Computed values

Q: What does rev-vdW-DF2 give for CH3Br(ads) → CH3(ads) + Br(ads) on Al-terminated D023-ZrAl3(110)?
A: The C-Br distance in the transition state (breaking bond) is 2.49 Å, the magnitude of the transition state's imaginary frequency (rigid slab) is 203 cm-1, the net Bader charge on the adsorbate in the transition state is -0.63 e and the zero-point correction to the forward barrier is -0.10 eV.